Calculated properties

Compound & Space group & System & Theory & Remark & Result \\
\hline
OH-terminated α-cristobalite SiO$_2$(101) with 4.9 OH nm⁻² as single silanols & - & reaction O-Si(OEt)3* + N2H4 → O-Si(OEt)2(NHNH2)* + EtOH (co-reactant's ligand exchange; following O-H* + Si(OEt)4 → O-Si(OEt)3* + EtOH; the grafted Si is bonded to one O of the surface), cell area 1.63 nm² & transition-state theory on HSE06-D3(BJ)//r2SCAN+rVV10 with a ωB97M-V cluster correction & r2SCAN+rVV10 missed its lab check on barriers; a higher saddle may lie on the way & log10 of the rate of crossing the barrier in s⁻¹ (from the gas at 1 Torr, per free site, 100 °C) -7.9; log10 of the rate of crossing the barrier in s⁻¹ (from the gas at 1 Torr, per free site, 200 °C) -6.2; log10 of the rate of crossing the barrier in s⁻¹ (from the gas at 1 Torr, per free site, 300 °C) -5.0; log10 of the rate of crossing the barrier in s⁻¹ (from the gas at 1 Torr, per free site, 400 °C) -4.2; log10 of the rate constant of crossing the barrier in s⁻¹ (from the adsorbed state, 100 °C) -7.6; log10 of the rate constant of crossing the barrier in s⁻¹ (from the adsorbed state, 200 °C) -3.6 \\
elementary step SiH(CH$_3$)$_3$* → SiH(CH$_3$)$_2$* + CH$_3$* on Ru(0001) at an O precoverage of 9.8 nm⁻² & - & supercell area of 1.02 nm² & r2SCAN+rVV10//rev-vdW-DF2 & the same calculation in rev-vdW-DF2 missed its lab check on clean surfaces' barriers; the barrier may be too high, as the path starts above the reactants' lowest state; the layer rearranges into a higher form than its reference, and a lower one may exist; DFT didn't follow the whole path & activation barrier from the adsorbed reactant 1.39 eV \\
amorphous In-Zn oxide (In:Zn = 2:1) & - & Zn atom (bonded to 5 O at 1.90 to 2.48 Å), defect-free, quenched sample 4 & r2SCAN with semicore states & such values missed their lab check; a learned potential made the glass & quadrupole coupling C_Q of ⁶⁷Zn 47.8 MHz \\
MgSiO$_3$ glass & - & one N2 molecule, at one cell's bottleneck, in a ring of 2 Mg, 4 Si and 6 O atoms, centred 1.88 Å from the nearest atom of the undisturbed glass, closest contact N to O 2.25 Å & PBE0-D3(BJ) on r2SCAN+rVV10 geometries & not checked against measurements; a learned potential made the glass; a lower path may be missing & barrier to permeation (highest point of the easiest path through the glass, relative to the free gas) 3.06 eV; barrier to diffusion (highest point of the easiest path through the glass, relative to the lowest site) 2.61 eV \\
amorphous Al2O3 with 7.2 OH per nm² & - & C atom (in C16H41N4Ta; bonded to 2 H, N and C; one of 6 alike) of reacted Ta(NtBu)(NEt2)3 (turned into C16H41N4Ta (with H2 from the slab, on O)), coverage 0.45 per nm² & r2SCAN+rVV10 & one small patch, and a learned potential made the glass; the surface is metastable, as it has a lower form; other products may be lower & shortest bond length C-H 1.09 Å; longest bond length C-H 1.10 Å; bond length C-N 1.49 Å; bond length C-C 1.52 Å; height above the adsorbate-free surface's top heavy atom 0.9 Å \\
reaction SiH$_4$(a) + Br(a) → SiH$_3$(a) + HBr(a) on Si-terminated (112) tetragonal WSi$_2$ precovered to 6.4 Br per nm² & - & supercell area of 1.24 nm² & rev-vdW-DF2 & this method missed its lab check on clean surfaces' barriers; the surface itself rearranges; the layer rearranges into a higher form than its reference, and a lower one may exist; the layer has a lower arrangement that the search missed; the barrier may be too high, as the path starts above the reactants' lowest state & activation barrier from the separately adsorbed reactants 2.22 eV \\
F-terminated Si(110) (one F per surface Si atom) & - & etch step F2(g) → F (on the site's own Si and its neighbour Si) + F (on the site's own Si), with the surface's Si-Si parted (the first reaction of F2 near the Si-Si back bond of (*Si)(*SiF)SiF2; once the site has reacted with 1 F2), cell area 1.25 nm² & transition-state theory on r2SCAN+rVV10 & this method missed its lab check on barriers; another bond may react more easily & log10 of the rate of crossing the barrier in s⁻¹ (from the gas at 1 Torr, per free site, 25 °C) 5.0; log10 of the rate of crossing the barrier in s⁻¹ (from the gas at 1 Torr, per free site, 250 °C) 4.3; log10 of the rate of crossing the barrier in s⁻¹ (from the gas at 1 Torr, per free site, 600 °C) 4.2; log10 of the rate constant of crossing the barrier in s⁻¹ (from the adsorbed state, 25 °C) 11.5; log10 of the rate constant of crossing the barrier in s⁻¹ (from the adsorbed state, 250 °C) 11.8 \\
InGaZnO4 (R3m) with Si on 4% of the Ga sites (4.9×10²⁰ cm⁻³) & - & crystal with Ga and Zn in separate layers, periodic array of neutral dopants, at the undoped r2SCAN lattice, no spin-orbit coupling & r2SCAN meta-GGA & not checked against measurements & shift of the valence band edge on doping (aligned at the host's cores) -0.019 eV; spectral weight kept by the valence band edge 96 %; share of the valence band edge on Si 0.0 %; shift of the conduction band edge on doping (aligned at the host's cores) -0.028 eV; spectral weight kept by the conduction band edge 100 %; share of the conduction band edge on Si 0.5 % \\
chlorine-passivated Si$_{0.5}$Ge$_{0.5}$(100)-2×1 surface with a single Cl bonded to every dimer atom & - & etch step H(g) → H (on the site's neighbour Si), with none of the surface's bonds parted (the first reaction of H• near the Si-Si back bond of (*Si)2SiCl2; once the site has reacted with 1 Cl2), near the site: one Si that starts bonded to Si at 2.33, Si at 2.35, Si at 2.35 and Ge at 2.41 Å, 1.22 nm² cell & r2SCAN+rVV10 & this method missed its lab check on barriers; another bond may react more easily; includes the strain of a crowded layer; one random arrangement of the alloy; semilocal DFT tends to lower or remove radicals' barriers; the saddle may be that of another motion & activation barrier (from the adsorbed state) 0.09 eV; transition-state energy (relative to the separated reactants) 0.02 eV; reverse barrier 0.85 eV; overall barrier (largest rise from any state to a later one) 0.09 eV \\
(0001) face of beta-Si$_3$N$_4$ carrying 6.0 NH$_2$ and 6.0 NH groups per square nanometer & - & etch step (*N)2(*NH)Si(OCH3) + H2O(g) → (*N)2(*NH)Si(OH) + CH3OH(g) (H2O replacing OCH3), cell area 1.50 nm² & HSE06-D3(BJ)//r2SCAN+rVV10 with a CCSD(T) cluster correction & not checked against measurements & adsorption energy before reaction (negative if bound) -0.47 eV; reaction energy (from the separated reactants to the separated products) -0.20 eV; reaction energy (from the separated reactants to the adsorbed products, before desorption) -0.76 eV; desorption energy of the gaseous product 0.56 eV \\
Y(NCO)2 + NCO dissociation channel of the isolated Y(NCO)3 molecule & - & - & CCSD(T)//ωB97X-D3(BJ) & not checked against measurements & bond dissociation energy at 0 K 5.35 eV \\
Nb$_4$N$_3$ & #139 & Sn solute, Δμ$_i$ ≤ 0 and vacancy E$_f$ ≥ 0 as the only bounds on the rich limits, no limits from other compounds & PBEsol on r2SCAN geometries & the same calculation in r2SCAN missed its lab check; this route is in doubt & equilibrium activation energy of diffusion by Nb vacancies, from its most stable site (Nb-rich) 5.16 eV; equilibrium activation energy of diffusion by Nb vacancies, from its most stable site (N-rich) 3.12 eV \\
a-InZnO (In:Zn = 1:5) & - & Zn atom (bonded to 3 O; to 4 O without the defect; 3.40 Å from the defect) at an O vacancy with one H 2.2 Å away (charge -1; as H on metal; the missing O was bonded to 4 Zn; the metals nearest to the vacant site are Zn at 1.6 Å, Zn at 1.6 Å, Zn at 1.9 Å, Zn at 2.3 Å and Zn at 3.4 Å) & r2SCAN meta-GGA & such values missed their lab check; a learned potential made the glass; it may ionize in a larger cell; metals trap two of the electrons, and in HSE06 such forms are almost never as stable as charge +1 & quadrupole coupling C_Q of ⁶⁷Zn 54.8 MHz; field-gradient asymmetry η 0.26 \\
monoclinic gallia & - & Zn-Ge pair (Zn$_\text{Ga}$–Ge$_\text{Ga}$), charge +1, spin 1/2, on the Ga site with 4 O at a mean 1.84 Å and the Ga site with 4 O at a mean 1.84 Å, about C1 symmetry, nucleus: Ga with 4 O at 1.82 to 1.87 Å, 3.23 Å from the atom with the most spin & r2SCAN on HSE06 geometries & the isotropic part lacks core polarization; in a test radical the isotropic part was over 25% off the all-electron value & isotropic ⁶⁹Ga hyperfine coupling a -31.4 MHz; axial ⁶⁹Ga hyperfine coupling b (A∥ = a + 2b) 0.72 MHz \\
non-polar orthorhombic (Pbcn) Hf0.5Zr0.5O2 with N on 1.56% of the anion sites and F on 1.56% of the anion sites & - & fully relaxed, single Hf$_{16}$Zr$_{16}$O$_{62}$NF SQS & HSE06 on r2SCAN+rVV10 geometries & not checked against measurements & highest filled level relative to the polar Pca21 phase's (aligned at the anions) 0.09 eV; lowest empty level relative to the polar Pca21 phase's (aligned at the anions) 0.18 eV \\
a Ge dangling bond (backed by three Ge) with added OH near the interface of HfO2 on Ge(001) & - & 0.6 Å into the Ge from interface 2, the lower (001) face of Ge against HfO2 & TASK & one site in one model; a metastable level in HSE06; a lower structure may be missing; the passivant also bonds to other atoms; the passivant doesn't stay bonded at the defect; the defect moves or rebonds away from this site; the same calculation in HSE06 missed its lab check & transition level above valence band of Ge (-1/-2) 0.03 eV \\
O vacancy in the interfacial region between Al$_2$O$_3$ and the As-terminated In$_{0.5}$Ga$_{0.5}$As(001) substrate & - & 1.8 Å into the amorphous Al2O3 from interface 1, the upper As-terminated (001) face of In0.5Ga0.5As against Al2O3, at a site bonded to 4 Al, Fermi level at the VBM of In0.5Ga0.5As, against O2 molecules & HISS & one site in one model; not checked against measurements & formation energy (charge 0) 6.61 eV; formation energy (charge -1) 8.07 eV; formation energy (charge -2) 9.14 eV \\
gas-phase dissociation RhCp(vtms)⁺ → Rh(vtms)⁺ (rearranged) + Cp & - & vtms: vinyltrimethylsilane & ωB97M-V//ωB97X-D3(BJ) & not checked against measurements & dissociation energy at 0 K 3.63 eV \\
gas-phase protolysis Co(EtCp)2 + HCOOH → Co(EtCp)(HCOO) + EtCpH & - & EtCpH: 1-ethylcyclopentadiene & PW6B95-D3(BJ)//ωB97X-D3(BJ) & the same calculation in ωB97M-V missed its lab check on activation energies; part of the path wasn't followed, so the barrier may be higher & activation enthalpy at 298 K (from separated reactants, doublet path) 86.4 kJ/mol \\
rock-salt magnesia & - & Sc-B pair (Sc$_\text{Mg}$–B$_\text{Mg}$), charge +2, Cs symmetry, local vibrational mode: the 3rd highest of 4, mostly of atoms other than the defect's B & HSE06 at r2SCAN's lattice & its lab check passed, but had no case like this & harmonic wavenumber 878 cm-1 \\
BaZrO$_3$ (perovskite, 8 f.u.) with 1 Y-for-Zr and 1 Nb-for-Zr substitutions & - & lowest-energy configuration found, relaxed to zero stress, space group P4/m & r2SCAN+rVV10 & not checked against measurements & share of O in the valence band edge 0.89; share of Y in the valence band edge 0.08; share of Nb in the conduction band edge 0.51; share of Zr in the conduction band edge 0.38; share of O in the conduction band edge 0.08 \\
non-crystalline In–Ga–Zn oxide with [In]:[Ga]:[Zn] = 1:3:2 & - & O atom (bonded to 2 Ga and 1 Zn; 2.61 Å from the defect) at interstitial H (charge -1; as a hydroxyl; nearest metals Ga at 2.3 Å, Zn at 2.4 Å, Zn at 2.7 Å, In at 2.8 Å and Ga at 2.8 Å) & LAK on r2SCAN geometries & such values missed their lab check; a learned potential made the glass; metals trap two of the electrons, and in HSE06 such forms are almost never as stable as charge +1; includes a lasting rearrangement of the glass & quadrupole coupling C_Q of ¹⁷O 4.06 MHz \\
a free-standing (0001) film of 7 cation layers cut from wurtzite (P63mc) AlN & - & 2×2 cell, with 3 × (OH⁻ added on the positive face and H⁺ added on the negative face), doped with 1 In for Al per 33 Å² cell, dopants in the outermost cation layer at the polarization's negative face & r2SCAN+rVV10 & not checked against measurements & mean change on doping in the bond vectors of cation layer 7 (counted from the polarization's positive face) 0.19 Å \\
wurtzite gallium(III) nitride & #186 & Fe-F pair (Fe$_\text{Ga}$–F$_\text{N}$), charge +1, spin 2, about Cs symmetry, nucleus: N with 3 Ga at 1.91 to 1.94 Å and 1 Fe at 1.95 Å, 1.95 Å from the atom with the most spin & HSE06 hybrid DFT & - & net p spin on the atom (in its PAW sphere) 0.043 electrons \\
amorphous In-Ga-Zn oxide (In:Ga:Zn = 3:2:1) & - & In atom (with a share of the trapped electrons; neighbours O at 2.16, 2.18, 2.22, 2.33 and 2.50 Å; nearest metal In at 2.90 Å; 1.94 Å from the defect) at an O vacancy (charge 0; the missing O was bonded to 3 In; nearest metals In at 1.9 Å, In at 1.9 Å, In at 2.5 Å, In at 3.0 Å and Ga at 3.4 Å) & HSE06 on r2SCAN geometries & such values missed their lab check, which had only other elements; a learned potential made the glass & quadrupole coupling C_Q of ¹¹⁵In -223 MHz; field-gradient asymmetry η 0.64 \\
non-crystalline In–Ga–Zn oxide with [In]:[Ga]:[Zn] = 2:3:1 & - & O atom (bonded to 2 In and 1 Ga; to 2 In, 1 Ga and 1 Zn without the defect; 2.84 Å from the defect) at an O vacancy holding one H (charge -1; as H on metal; the missing O was bonded to 2 In, 1 Ga and 1 Zn; nearest metals In at 1.7 Å, Zn at 2.2 Å, Ga at 2.3 Å, In at 3.1 Å and Ga at 3.4 Å) & LAK on r2SCAN geometries & such values missed their lab check; a learned potential made the glass; it may ionize in a larger cell; metals trap two of the electrons, and in HSE06 such forms are almost never as stable as charge +1 & quadrupole coupling C_Q of ¹⁷O 5.51 MHz \\
a-GaZnO (Ga:Zn = 1:1) & - & O atom (neighbours Zn at 1.87 Å (which has 4 O), Zn at 2.01 Å (4 O), Zn at 2.01 Å (4 O), Zn at 2.08 Å (4 O)), sample from quench run 8, no defects, structurally rearranged to lower energy, line broadening of 1 eV, absolute energy scale set by the measured peak of ZnO & LAK with a full core hole on r2SCAN geometries & not checked against measurements; a learned potential made the glass & peak cross-section of the O K-edge absorption (1st of 3 peaks) 1.01 Mb; peak cross-section of the O K-edge absorption (2nd of 3 peaks) 0.71 Mb; peak cross-section of the O K-edge absorption (3rd of 3 peaks) 0.47 Mb \\
wurtzite aluminium nitride & #186 & H-Ti pair (H$_\text{i}$–Ti$_\text{Al}$), charge +1, spin 1/2, about Cs symmetry, nucleus: N with 1 H at 1.03 Å, 3 Al at 1.96 to 1.98 Å and 1 Ti at 2.14 Å, 2.14 Å from the atom with the most spin & r2SCAN on HSE06 geometries & this charge is never the stable one & quadrupole coupling eQVzz/h of ¹⁴N 2.42 MHz; net spin on the atom (in its Voronoi cell) 0.033 electrons \\
amorphous In-Ga-Zn oxide (In:Ga:Zn = 1:2:1) & - & O atom (bonded to 1 In and 2 Ga at 1.82 to 2.10 Å), defect-free, quenched sample 6 & r2SCAN with semicore states & such values missed their lab check; a learned potential made the glass & quadrupole coupling C_Q of ¹⁷O 5.60 MHz \\
vtms adsorbed on Al/Cu-terminated η2-CuAl(001) (axes b < c < a) & - & vtms: vinyltrimethylsilane, SiC5H12 & r2SCAN+rVV10//rev-vdW-DF2 & the same calculation in rev-vdW-DF2 missed its lab check & adsorption energy (negative if bound) -1.67 eV; formation energy (against CH4(g), SiH4(g) and H2(g)) 1.80 eV \\
aqueous oxidation of the Si-H bond of Si(GeH$_3$)$_3$-H (a SiGe cluster model) by H$_2$O$_2$ with F⁻ & - & 3 additional explicit water molecules, 1 M preassociated etchant, stepwise oxidation & PBE0-D3(BJ)/SMD//B3LYP-D4 & this method missed its lab check & Gibbs energy of the reactant complex relative to the separated reactants (25 °C) 21.9 kJ/mol; Gibbs energy of the first transition state relative to the separated reactants (Si-F forms, 25 °C) 62.1 kJ/mol; Gibbs energy of the intermediate relative to the separated reactants (adduct, 25 °C) 50.6 kJ/mol; Gibbs energy of the second transition state relative to the separated reactants (H-O forms, Si-H breaks, O-O breaks and H transfer, 25 °C) 118.8 kJ/mol; Gibbs energy of the product complex relative to the separated reactants (25 °C) -381.5 kJ/mol \\
pseudomorphic Si0.5Ge0.5 on Si(001) & - & Si atom (bonded to 2 Si at 2.36 Å and 1 Ge at 2.47 Å; 2.1 Å from the defect's centre; 0.7 Å into the Si from the interface) at a Ge vacancy (charge -1; spin moment 1 μB; 0.7 Å into the Si0.5Ge0.5 from the interface) in a stack & PBEsol ΔSCF on HSE06 geometries & atoms' shifts narrowly missed their lab check; one small model of the interface; the mean of any spin-split line; includes a wider rearrangement of the stack; atoms move off their sites; the frozen core made Si's shifts 12% too large in test molecules; includes this model's interface dipole & core-level Si 2p binding-energy shift (relative to the mean line inside the Si0.5Ge0.5 without the defect) -0.72 eV \\